tetragonal BaCuTe2 in No. 129 by hybrid DFT (HSE06) => theoretical band gap 0.00 eV
Y2Ir2Co in Immm by PET-OMat-S (machine-learned potential) (remark: without LO-TO splitting) => top optical phonon 226 cm⁻¹
tetragonal YbMn2Ga2 in No. 139 by MACE-MPA-0 (machine-learned potential) (remark: not the ground state; without LO-TO splitting) => top optical phonon 212 cm⁻¹
Ti2VS2Se4 in P3m1 by r2SCAN+D3(BJ) => volume 21.1 Å³ per atom
orthorhombic Zr2CrHf2Mn in No. 63 by DFT-PBEsol => lowest optical phonon at the zone centre (negative if imaginary) -89.38 cm⁻¹
hexagonal HfZrB4 in No. 191 by HISS => density of states within about 0.2 eV of the Fermi level 0.088 states/eV per atom
tetragonal La2Zn5Sn3 in No. 115 by PET-OMat-S (machine-learned potential) (remark: without LO-TO splitting) => top optical phonon 192 cm⁻¹
Ti3Ni3Si2Ge in P-6 by MACE-MPA-0 (machine-learned potential) => lowest optical phonon at the zone centre (negative if imaginary) 118.6 cm⁻¹
hexagonal Ti2Se in No. 194 by DFT-PBEsol => bulk modulus 122 GPa
monoclinic In3GaP3Bi in No. 8 by DFT-PBEsol => lowest optical phonon at the zone centre (negative if imaginary) 18.92 cm⁻¹, reflectance at 589 nm 40.55 %, refractive index at 589 nm 4.050, extinction coefficient at 589 nm 1.321, refractive index at 193 nm 0.969, extinction coefficient at 193 nm 2.312
MnN2Se2 in P-3m1 by rSCAN => net moment 0.60 μB per atom
monoclinic CsRbAgBi in No. 11 by MACE-MPA-0 (machine-learned potential) => energy of formation -0.32 eV per atom
hexagonal ReCoSi in No. 189 by LDA (VWN) => density of states within about 0.2 eV of the Fermi level 0.869 states/eV per atom
rhombohedral KRhF6 in No. 148 by TM => density of states within about 0.2 eV of the Fermi level 0.581 states/eV per atom, spin polarisation near the Fermi level -99.95 %, largest spin moment on one atom 1.174 μB
spinel ZnGa2O4 in Fd-3m by SCAN => mean electron mass 0.25 electron masses
orthorhombic CBr3F in No. 62, external pressure of 6 GPa by rVV10 (remark: doubtful) => hole mass (harmonic mean over directions) 1.419 m_e
orthorhombic Ti2N2S in No. 36, +2% strain applied along the [001] axis by SevenNet-l3i5 (machine-learned potential) => volume 18.5 Å³ per atom
rhombohedral Ga5N2PSb2 in No. 160, external pressure of 10 GPa by DFT-PBEsol => volume 16.2 Å³ per atom
trigonal V6AlSn in No. 143 by r2SCAN+D3(BJ)-ATM => theoretical band gap 0.00 eV
trigonal Sn3Ni2 in No. 164 by PET-OMat-S (machine-learned potential) => elastic constant C44 3.83 GPa, Poisson's ratio (Hill average) 0.438
tetragonal Ag6HgGa in No. 123 by DFT (r2SCAN) => density 10.80 g/cm³, mean distance to the nearest neighbour 2.881 Å, mean distance from the Hg site to its 12 nearest neighbours 2.959 Å
HfZrSn2O8 in Pm by SevenNet-l3i5 (machine-learned potential) => lowest optical phonon at the zone centre (negative if imaginary) 66.95 cm⁻¹
monoclinic La3AgO6 in No. 10 by SevenNet-0+D3(BJ) (machine-learned potential) (remark: without LO-TO splitting) => top optical phonon 519 cm⁻¹
tetragonal Nb5Mn4Ru in No. 123 by DFT-PBEsol => lattice constant a 3.045 Å, lattice constant c 15.29 Å, density 9.202 g/cm³, mean distance to the nearest neighbour 2.624 Å